Computed values

Calculations on Bi substituting for Sc (site 2 of 2) in Sc3Hf2ZrN6 [C2/m] (1 in 12) with HSE06 hybrid DFT yield an electronic density of states near the Fermi level (within about 0.4 eV) of 0.200 states/eV per atom.
With MACE-MPA-0 (machine-learned potential), we obtain for IrB2 [Pmmn] (remark: doubtful: it relaxed to a cell whose proportions differ from the given one's by over 8%) a lowest zone-center optical phonon frequency (negative if imaginary) of 114.5 1/cm.
With DFT (PBEsol), we obtain for the (10-10) surface of SrMgSe$_{2}$ [R-3m] (9.5 Å thick layer) (remark: doubtful: the cells may differ in a second way, such as a distortion that only some of them made, so their differences needn't come from the stated change) an ionization potential of 4.42 eV.
With DFT (PBEsol), we obtain for the (11-20) surface of CoPtNi$_{5}$ [R3m] (6.4 Å thick layer) an E$_{surf}$ of 2.42 J/m2.
With r2SCAN meta-GGA, we obtain for Cu4Hg2Si2Te7S [P1] a ΔH$_{f}$ of -0.18 eV per atom.
Calculations on a neutral bismuth-on-magnesium antisite defect in Mg$_{3}$Rh$_{3}$Bi [R-3m] (supercell size: 28 atoms) with r2SCAN meta-GGA yield an average outward relaxation of the first-neighbor shell around the defect of 0.018 Å and a maximum change in position of a host atom of 0.167 Å.
Calculations on the neutral nitrogen self-interstitial in Hf$_{2}$ZrCr$_{2}$N$_{5}$ [R-3m] (supercell size: 40 atoms) with r²SCAN+rVV10 yield an electronic density of states near the Fermi level (within about 0.4 eV) of 0.228 states/eV per atom, a spin polarization around the Fermi energy of -11.99 %, a net spin magnetic moment per cell of 21.57 μB and a maximum atom-resolved spin moment of 2.506 μB.
Calculations on the (1 1 0) surface of Rh$_{8}$Al [I4/mmm] (5.7 Å thick layer) with r2SCAN meta-GGA yield an electronic density of states near the Fermi level (within about 0.2 eV) of 1.380 states/eV per atom.
With r2SCAN meta-GGA, we obtain for an aluminum dopant on a tin site in L12 Pt$_{3}$Sn (1 out of 8) a unit cell dimension a of 4.009 Å, a ⟨d$_{NN}$⟩ (dopant site, 12-fold coordination) of 2.784 Å and a relative change in volume per atom of -1.174 %.
With r2SCAN meta-GGA, we obtain for InSb2O4Br [P4/mmm] an optical transition energy (median) of 5.987 eV.
With PET-OMat-S (machine-learned potential), we obtain for a neutral S-on-Te antisite (next to 3 Hg and 1 Zn) in HgZn2STe2 [P3m1] (24-atom cell, from the pure elements) a ΔE$_{f}$ of -0.38 eV.
With DFT (PBEsol), we obtain for a (101) film of CaCu4Zn2 (about 8 Å thick (on the ordered crystal's own axes), with Ag for the outermost Cu) an electronic density of states near the Fermi level (within about 0.2 eV) of 0.445 states/eV per atom.